DFT results

Au2Mg3Zn4 (space group C2/m), (010)-oriented surface, film 8.5 angstroms in thickness
functional: HSE06
electron work function: 4.04 eV

V3Rh2Pt (space group P4/mmm), (110) surface, 5.7 Å film
functional: PBEsol
surface energy γ: 2.91 J m⁻²

chalcopyrite As2CdGe (space group I-42d), Ag incorporated on the Ge sublattice, 1 out of 8
functional: PBEsol
substitutional energy: 1.76 eV

BiNbTi6 (space group Amm2)
functional: r2SCAN
θD from elastic constants: 304.5 K

BrCl2CsPb (space group Cmmm), Au incorporated on the Pb sublattice, 1 out of 6
functional: PBEsol
remark: doubtful
substitutional energy: 2.90 eV

CSi4 (space group C2), As incorporated on the Si sublattice (site 4 of 5), 1 out of 32
functional: r2SCAN
unit-cell parameter a: 11.15 Å
b-axis lattice constant: 4.984 Å
cell parameter along the c axis: 7.842 Å
mean distance between the dopant and its 2 nearest neighbours: 2.229 Å
ΔV_atom/V_atom: 0.847 %

YPdGa2 (space group Cmcm)
functional: HSE06
density of states within about 0.4 eV of the Fermi energy: 0.337 states/eV per atom

ordered Sc0.875Ga0.125N (space group C2/m), neutral Sc monovacancy (site 2 of 4), relative to the pure elements, supercell of 32 atoms
functional: HSE06
remark: doubtful: it includes the strain energy of another functional's geometry
ΔEf: 11.25 eV